DFT results

r2SCAN+rVV10 gives the reaction O-Sb(OEt)2* + Te(SiMe3)2 → O-Sb(OEt)(Te(SiMe3))* + SiMe3(OEt) (ligand swap with a co-reactant; following O-H* + Sb(OEt)3 → O-Sb(OEt)2* + EtOH; the grafted Sb is bonded to one O of the surface) on α-cristobalite SiO₂(101) with single silanols (one OH per surface Si) at 4.9 per nm² (1.63 nm² surface cell) a Sb-Te internuclear distance across the new bond in the optimized product structure of 2.76 Å.